non-crystalline In–Ga–Zn oxide with [In]:[Ga]:[Zn] = 3:1:1, O atom (bonded to 2 In, 1 Ga and 1 Zn; 3.30 Å from the defect) at interstitial H (charge -1; as H on metal; nearest metals In at 1.8 Å, In at 2.2 Å, In at 2.8 Å, Ga at 3.6 Å and In at 3.6 Å) | r2SCAN (remark: not checked against measurements; a learned potential made the glass; the structure isn't a minimum in HSE06; usually not the lowest form at this charge; includes a lasting rearrangement of the glass; without the cell's charged background, about 0.2 eV higher per unit of positive charge; with the core hole its sign may differ) | O 1s binding energy shift in the initial-state approximation, relative to the O mean in the pristine film 0.23 eV | initial-state chemical shift of the O 1s XPS binding energy from the same atom's defect-free value 0.18 eV
cleavage of the Ge–Ge bond in Ge(GeH3)(OH)2-GeH3 (Ge cluster model) by HF in aqueous solution, explicit solvation by 6 further H2O, 1 mol dm⁻³ etchant, by an associative mechanism | ωB97M-V/C-PCM//B3LYP-D4 (remark: this method missed its lab check; ωB97M-V's barriers for Ge and SiGe are far above those from measured etch rates) | Gibbs free energy of activation ΔG‡ at 25 °C for the greatest climb from the reactants or any previously reached minimum 130.8 kJ/mol | decadic logarithm of the Eyring–Polanyi rate per bond in s⁻¹ at 25 °C with etchant at 1 mol dm⁻³ -10.1
baddeleyite (zirconium dioxide), Sr_Zr-F_O complex, global-minimum configuration found for each charge state | HSE06 (remark: not checked against measurements) | ΔE_form at ε_vol = -1.5% (hydrostatic), q = -1, EF at VBM 239 meV | ΔE_form at ε_vol = +1.5% (hydrostatic), q = -1, EF at VBM -241 meV | strain-induced shift in formation energy under +2% in-plane biaxial strain on (001), q = -1, EF = E_VBM -456 meV | strain-induced shift in formation energy for charge state q = -1 with EF at the valence band maximum, uniaxial stress along [100], ε = -1% 109 meV | strain-induced shift in formation energy for charge state q = -1 with EF at the valence band maximum, uniaxial stress along [100], ε = +1% -117 meV
single Ag adatom on monolayer h-BN under 3% of biaxial tension | transition-state theory on r2SCAN+rVV10 (remark: this method missed its lab check on barriers; the prefactor is assumed, and may be tenfold off; only a scale, as the barrier is under 3 kT) | k_hop per path along the easiest direction (T = 25 °C) 5.7e+12 s⁻¹ | k_hop per path along the easiest direction (T = 100 °C) 7.3e+12 s⁻¹ | k_hop per path along the easiest direction (T = 250 °C) 1e+13 s⁻¹ | k_hop per path along the easiest direction (T = 400 °C) 1.4e+13 s⁻¹